First-principles data

With DFT (r2SCAN), we obtain for Na5TaO5 (space group C2/c) a SOC-corrected cohesive energy of 4.67 eV/atom. Calculations on Ac2GeI2 (space group P-3m1) with hybrid DFT (HSE06) yield a calculated bandgap of 0.8 eV. Calculations on Rb4Na2BiSb (space group P-6m2) with r²SCAN+rVV10 yield an average partial charge on rubidium by Bader partitioning of 0.67 e, an average partial charge on sodium by Bader partitioning of 0.75 e, an average partial charge on bismuth by Bader partitioning of -2.07 e and an average partial charge on antimony by Bader partitioning of -2.11 e. Calculations on Cs3PaSe4 (space group Cmmm) with r²SCAN+rVV10 yield a m*_DOS (electrons) of 13 m0, a 300 K effective density of conduction-band states N_C of 1.2e+21 per cm³, an energy separation to the next conduction band of 0.00 eV, a hole effective mass of 1.0 m0, a valence band DOS mass of 1.3 m0 and a N_v at 300 K of 3.6e+19 per cm³. With DFT (r2SCAN), we obtain for FeCoRh4Ga2 (space group P4/mmm) a Fe 3d projected DOS at the Fermi level (states/eV per Fe atom) of 0.073, a Co 3d projected DOS at the Fermi level (states/eV per Co atom) of 0.63, a Rh 4d projected DOS at the Fermi level (states/eV per Rh atom) of 0.11, a Ga 4s projected DOS at the Fermi level (states/eV per Ga atom) of 0.014 and a Ga 4p projected DOS at the Fermi level (states/eV per Ga atom) of 0.065. Calculations on (O2)Mn2F9 (space group C2/c) with r²SCAN+U+rVV10 yield a shear modulus of 16.1 GPa, a Young's modulus of elasticity of 41.4 GPa, a lateral contraction ratio ν of 0.28, a ρ of 3.31 g/cm3, a K of 30.4 GPa and a universal anisotropy of 1.2. Calculations on Ba2AgSn6 (space group P-3m1) with DFT (r2SCAN) yield a Ba 5d projected DOS at the Fermi level (states/eV per Ba atom) of 0.30, an Ag 4d projected DOS at the Fermi level (states/eV per Ag atom) of 0.058, a Sn 5s projected DOS at the Fermi level (states/eV per Sn atom) of 0.057 and a Sn 5p projected DOS at the Fermi level (states/eV per Sn atom) of 0.40. With r²SCAN+rVV10, we obtain for K3WOS3Cl (space group Pca2_1) a shear modulus of 12.7 GPa, a Young's modulus of elasticity of 32.1 GPa, a lateral contraction ratio ν of 0.26, a ρ of 3.16 g/cm3, a K of 22.4 GPa and a universal anisotropy of 0.02.